Calculated properties

[PBEsol] SeSn in Fm3̄m, on the lattice of GeSe: elastic constant C11 = 314.5 GPa, elastic constant C12 = 30.33 GPa, elastic constant C44 = -10.37 GPa